Computed values

Compound; Case; Functional; Remark; Result
ThN(110) (Fm3̄m)/Zn₂SnO₄(100) (Imma) [spinel (110)] interface; -; r2SCAN+rVV10; this method failed a lab check: work of separation; interface separation energy 4.15 J m-2
NiAl(001)/GaAs(001) heterojunction with In replacing Ga at the interface; sheet concentration of 1.56×10¹⁴ atoms/cm²; HSE06; "an idealized interface; the same calculation in r2SCAN failed its lab check on Si and Ge"; "ΦBn 0.72 eV; Schottky barrier height to p-type material, φBp 0.63 eV"
4H SiC(101̄0) on a ZnGa₂O₄(111) (Fd3̄m) substrate; -; r2SCAN+rVV10 with HSE06 band edges; -; "valence band lineup (SiC measured from ZnGa₂O₄) 2.69 eV; conduction band lineup (SiC measured from ZnGa₂O₄) 1.41 eV"
R-3m KLaTe2(0001) on P63/mmc MoTe2(0001); -; r2SCAN+rVV10; -; "interface separation energy 0.22 J m-2; minimum interfacial distance 3.45 Å; interface dipole -1.44 eV"
chlorine in an interstitial site at the interface of a NiSi₂(111) film on Si(111) with type-B orientation; sheet concentration of 1.95×10¹⁴ atoms/cm²; r²SCAN; "another sort of site lies lower; an idealized interface; this method failed its lab check"; "ΦBn 0.16 eV; Schottky barrier height to p-type material, φBp 0.62 eV"
SrV₂O₆(001) (Pnma) on a SnO(001) (P4/nmm) substrate; -; r2SCAN+rVV10 with HSE06 band edges; -; "valence band lineup (SrV₂O₆ measured from SnO) -3.45 eV; conduction band lineup (SrV₂O₆ measured from SnO) 0.52 eV"
GeSe(100) (Pnma)/BaSiO₃(001) (P2₁2₁2₁) interface; -; r2SCAN+rVV10; -; "interface separation energy 0.58 J m-2; minimum interfacial distance 2.00 Å; interface dipole 1.55 eV"
Cu₃Au(111) on top of Nb₂O₅(110) (B-type pentoxide structure); -; r2SCAN+rVV10 with HSE06 band edges; -; n-type Schottky barrier 1.28 eV
Im-3m Mo(110) on P-3m1 MgCl2(0001); -; r2SCAN+rVV10 with HSE06 band edges; this method failed a lab check: a barrier's change between two metals on one substrate; "n-type Schottky barrier 1.75 eV; p-type Schottky barrier 5.26 eV"
PtSe₂/ZrNI vdW heterojunction; -; HSE06 with r2SCAN's spin-orbit shift; -; "theoretical bandgap of ZrNI 1.168 eV; theoretical bandgap of PtSe₂ 1.741 eV"
I-42d CuInSe2(110) on I-42d CuAlTe2(110); -; r2SCAN+rVV10; -; "interface separation work (W_sep) 1.08 J m-2; minimum distance across the interface 2.40 Å; interface dipole 0.05 eV"
TaO₁.₈₂N₀.₄₅ in contact with InP; -; r²SCAN; "a learned potential made the glass; this method failed its lab check"; "density ρ of the insulating film 7.367 g/cm3; electronic dielectric constant of the gate insulator 4.704"
Al₀.₅Hf₀.₅O₁.₅N₀.₁₇ in contact with 4H-SiC; -; r2SCAN with hybrid band edges; a learned potential made the glass; ΔEv (barrier for holes) 1.64 eV
NiTe₂(0001) (P3̄m1)/GaAs(111)B (F4̄3m) interface; -; r2SCAN+rVV10; -; "minimum interfacial distance 2.38 Å; interface dipole 0.03 eV"
FeRh(110) (Pm3̄m)/LaZn(110) (Pm3̄m) interface; -; r2SCAN+rVV10; -; "interface separation energy 3.03 J m-2; minimum interfacial distance 2.54 Å; V_CPD 1.55 eV"
YH₂(111) (Fm3̄m)/YSi₂(103) (I4₁/amd) interface; -; r2SCAN+rVV10; -; "interface separation energy 1.42 J m-2; minimum interfacial distance 2.27 Å; V_CPD -1.36 eV"
P-6m2 MoC(11-20) on R-3 La4Ti3O12(0001); -; r2SCAN+rVV10 with HSE06 band edges; this method failed a lab check: a barrier's change between two metals on one substrate; "n-type Schottky barrier 0.51 eV; p-type Schottky barrier 3.98 eV"
P3221 SiO2(01-11) on P63/mmc Ti(10-10); -; r2SCAN+rVV10; "an idealized interface; this method failed its lab check"; "inverse interfacial capacitance density in the static limit -1.8 m²/F; excess equivalent oxide thickness Δteq with ions relaxed in the field -0.6 Å"
Mo(110) on N-ended TaN(10−12) (tungsten carbide structure); -; r2SCAN+rVV10; -; "work of interfacial separation per unit area 3.71 J m-2; adhesion work (no more than twice the surface energy of the metal) 3.71 J m-2; contact angle 84 deg; interfacial separation 1.37 Å"
Dy₀.₆Ba₀.₄O₁.₃ in contact with 4H-SiC; -; r2SCAN with hybrid band edges; "a learned potential made the glass; this method failed a lab check: barrier for electrons; 4f levels left out"; ΔEc (barrier for electrons) -0.066 eV
Ge/Si₁₋ₓGeₓ (x = 0.4375), pseudomorphic on Ge(001); -; HSE06 with spin–orbit coupling; -; "conduction band lineup (Si₀.₅₆₂₅Ge₀.₄₃₇₅ measured from Ge) -0.395 eV; valence band lineup (Ge measured from Si₀.₅₆₂₅Ge₀.₄₃₇₅) 0.319 eV; theoretical bandgap of Ge 0.716 eV; theoretical bandgap of Si₀.₅₆₂₅Ge₀.₄₃₇₅ 0.640 eV"
P4/mmm NbIr(100) on C2/c ZrMo2O8(001); -; r2SCAN+rVV10; this method failed a lab check: work of separation; interface separation energy 2.89 J m-2
Y₃Ge₄(001) (Cmcm)/InPO₄(011) (Cmcm) interface; -; r2SCAN+rVV10; -; "minimum interfacial distance 2.16 Å; interface dipole -2.55 eV"
Ag3Rh on amorphous ZrO2; -; r²SCAN; "a learned potential made the glass; this method failed a lab check: effective work function on HfO₂"; effective work function 4.176 eV